First-principles data

InGaZnO4 quenched into the amorphous state at 270 K ps⁻¹, O atom (bonded to 1 Ga and 2 Zn; 2.77 Å from the defect) at an O vacancy (charge +2; the missing O was bonded to 1 In, 1 Ga and 1 Zn; nearest metals Zn at 2.0 Å, In at 2.3 Å, Ga at 2.5 Å, Zn at 3.1 Å and In at 3.3 Å)
functional: LAK on r²SCAN geometries
remark: such values missed their lab check; a learned potential made the glass
quadrupole coupling C_Q of ¹⁷O: 4.33 MHz

germanium-I, lattice vacancy complexed with a substitutional C dopant, μ_tot(q = -1) = 1 μB, μ_tot(q = -2) = 2 μB
functional: HISS
remark: the spin is unsure; such barriers missed their lab check, and real ones can be far lower
Marcus capture barrier (electron capture at charge -1): 0.30 eV
Marcus capture barrier (hole capture at charge -2): 0.43 eV

In in place of one W atom 1.5 Å below the W(100) surface
functional: rev-vdW-DF2
height of In above the clean surface's top atoms: -0.96 Å
displacement of In from the lattice site: 0.52 Å
distance from In to the nearest W: 2.95 Å
Bader charge of In: 0.00 e
largest displacement of a host atom: 0.77 Å

wurtzite-structure AlN containing 12.5 at.% magnesium and 12.5 at.% tin relative to total cations, zero stress, single Al36Mg6Sn6N48 SQS, homogeneous polarization switching via the nonpolar h-BN-like phase
functional: LDA
remark: not checked against measurements
switching barrier: 187.3 meV per formula unit
energy of the reversed state relative to the start, with the dopants left in place: -6.6 meV per formula unit
spontaneous polarization (half the charge switched along c): 128.9 μC/cm²

orthorhombic nickel monosilicide (NiSi) (Pnma), Si-rich by 0.2 at.%
functional: PBEsol + transition-state theory with r²SCAN vibrations
remark: the same calculation in r2SCAN missed its lab check on diffusion in compounds; a lower path may exist
Arrhenius activation energy at 300 °C of the net-transport (not tracer) diffusivity of Si (along c): 2.15 eV
log10 of the net-transport (not tracer) diffusivity of Si in cm²/s at 100 °C (along c): -33.9
log10 of the net-transport (not tracer) diffusivity of Si in cm²/s at 300 °C (along c): -23.6
log10 of the net-transport (not tracer) diffusivity of Si in cm²/s at 400 °C (along c): -20.8

formation of the TaCl4(PH3)⁺/Cl⁻ ion pair in electron collisions with free TaCl5(PH3) molecules
functional: r²SCAN-D4//ωB97X-D3(BJ)
remark: not checked against measurements
thermochemical threshold energy at 0 K: 6.89 eV

surface reaction AlClI3_ads → AlI3_ads + Cl_ads on NiAl(110), Al/Ni termination
functional: optB88-vdW//rev-vdW-DF2
remark: this method puts whole depositions too far uphill; an adsorbate has partly split
reaction energy (each species adsorbed separately): 0.37 eV

Si–Si bond oxidation in SiH(SiH3)2-SiH3 (Si cluster model) by aqueous ClO⁻, concerted oxidation with 3 additional explicit waters, etchant concentration 1 mol L⁻¹
functional: DLPNO-CCSD(T)/CBS//B3LYP-D4 plus ωB97M-V/SMD solvation
remark: this method missed its lab check
Gibbs energy barrier at 25 °C (largest rise from the reactants or any minimum reached first): 56.3 kJ/mol
log10 of the Eyring rate per bond in s⁻¹ (25 °C, 1 mol/L of etchant): 2.9

the reaction CH3NH* → CH2NH* + H* on Cu(111)
functional: harmonic transition-state theory on r²SCAN+rVV10//rev-vdW-DF2
remark: the same calculation in rev-vdW-DF2 missed its lab check on barriers
log10 of the forward rate constant in s⁻¹ (200 °C): 3.0
log10 of the forward rate constant in s⁻¹ (300 °C): 4.8
log10 of the forward rate constant in s⁻¹ (400 °C): 6.1
log10 of the backward rate constant in s⁻¹ (300 °C, per site at unit coverages): 6.8

cubic zinc telluride (ZnTe) (F-43m), (111) intrinsic stacking fault, 2×10²⁰ h⁺/cm³ in the valence band
functional: r²SCAN
remark: not checked against measurements
fault energy: 22.6 mJ/m²

MoI4/Si3H8 thermal ALD of Mo3Si (MoI4 dosed first) on Si-terminated Mo3Si(110), doses: 10 Pa for 2 s then 100 Pa for 10 s, with 5 s purges
functional: a mean-field microkinetic model on r²SCAN+rVV10//rev-vdW-DF2 (worse than guessing on published processes)
remark: this model missed its lab check; growth from the precursor alone may be false; some by-products' volatility is assumed; unlimited, CVD-like growth from an endless supply of gas, off the film's composition, with solid MoI2 favoured; the amount may depend on the film's assumed reach
net Mo growth per cycle (300 °C): 25 atoms/nm²
net Si growth per cycle (300 °C): 49 atoms/nm²

O2CH elimination from gaseous BCl2(O2CH)⁺ yielding BCl2⁺
functional: ωB97M-V//ωB97X-D3(BJ)
remark: not checked against measurements
dissociation energy at 0 K: 2.35 eV

silicon (100) surface in the 2×1 reconstruction with one chlorine atom bonded to each dimer atom, C atom (in CH3; bonded to 3 H, and to Si of the surface) of reacted AlMe2(OiPr) (split into C4H10AlClO (with Cl from the slab, with no bond to the surface) and CH3 (on Si)), adsorbed at a surface density of 0.85 × 10¹⁴ per cm²
functional: HSE06 ΔSCF on r²SCAN+rVV10 geometries
remark: not checked against measurements; other products may be lower
core-level C 1s binding-energy shift (relative to C bonded to 3 H and Al in gaseous AlMe2(OiPr)): -0.27 eV

the aqueous cleavage of the Ge-Ge bond of Ge(GeH3)(OH)2-GeH3 (a cluster model of germanium) by OH⁻, 3 further explicit waters, etchant at 1 mol/L, associative path
functional: LC-ωPBE-D3(BJ)/SMD//B3LYP-D4
remark: this method missed its lab check
Gibbs energy of the product complex relative to the separated reactants (25 °C): 3.2 kJ/mol

missing O atom with H added, near the boundary of amorphous HfO2 on amorphous InGaZn4O7, d_int = 1.8 Å (in a-HfO2, from interface #1)
functional: TASK
remark: one site in one model; a metastable level in HSE06; includes a wider rearrangement of the stack; the same calculation in HSE06 missed its lab check
transition level above valence band of amorphous InGaZn4O7 (+2/+1): 0.51 eV

N on O's site in amorphous In-Ga-Zn oxide (In:Ga:Zn = 2:1:1), at an O site originally bonded to In at 2.02 Å, In at 2.06 Å, In at 2.12 Å
functional: HSE06
remark: a learned potential made the glass; not checked against measurements, and a related check on crystals missed; a single hole may be bound too weakly; one site in one model
transition level below conduction band (+1/0): 0.30 eV
transition level below conduction band (0/-1): 0.64 eV
transition level above valence band (+1/0): 1.82 eV
transition level above valence band (0/-1): 1.48 eV